First-principles data

Crystal	Symmetry	Case	Theory	Energy relative to the unstrained cell [meV/atom]	Mean in-plane stress, positive in tension [GPa]
C	Fd-3m	-1% biaxial strain in the (001) plane	PET-OMAD-S+D3(BJ) (machine-learned potential)	3.901	-11.32